First-principles data

* W2CoPt [I4/mmm], (100) surface, 3.8 Å film: r²SCAN+rVV10 density of states N(E) averaged over approximately EF ± 0.2 eV 0.989 states/eV per atom
* IrCo6Ni5 [Immm, no. 71], (001) slab, film 10.4 angstroms in thickness: PBEsol density of states N(E) averaged over approximately EF ± 0.2 eV 1.420 states/eV per atom, spin polarization P close to the Fermi level -54.48 %, maximum spin magnetic moment on a single atom 1.911 μ_B